| compound | symmetry | observed | theory | result |
|---|---|---|---|---|
| B-type neodymium oxide | C2/m | Nd2O3 (P-3m1): density 7.2 g/cm³ | r2SCAN+U | ρ 7.08 g/cm^3; E_hull (compound itself excluded from the hull) 8 meV atom⁻¹ |
| V4AlMg4RbSi16O48 | P-1 | - | r²SCAN | ρ 2.77 g/cm^3; atomisation energy per atom 6.16 eV per atom |
| intermetallic YHg2 | P6/mmm | - | r²SCAN | ρ 11.38 g/cm^3; E_hull (compound itself excluded from the hull) 8 meV atom⁻¹; atomisation energy per atom 2.18 eV per atom; DOS at the Fermi level 0.52 per eV per atom |
| titanium tritelluride | P2_1/m | - | r2SCAN+D4 | ρ 6.50 g/cm^3; DOS at the Fermi level 0.335 per eV per atom |
| bismuth aluminum tin oxide BiAlSn6O16 | P2 | - | r²SCAN | ρ 7.15 g/cm^3; E_hull (compound itself excluded from the hull) 47 meV atom⁻¹; atomisation energy per atom 4.80 eV per atom |
| lanthanum silver oxide LaAgO2 | R-3m | - | r²SCAN | ρ 5.95 g/cm^3; E_hull (compound itself excluded from the hull) 23 meV atom⁻¹; atomisation energy per atom 5.49 eV per atom |
| Po4O16SeTe3 | P1 | - | r2SCAN+rVV10 | ρ 7.21 g/cm^3; E_hull (compound itself excluded from the hull) 30 meV atom⁻¹; atomisation energy per atom 3.81 eV per atom |
| GaNi7La16O24F16 | P-1 | - | r2SCAN+U | ρ 6.50 g/cm^3; E_hull (compound itself excluded from the hull) 126 meV atom⁻¹ |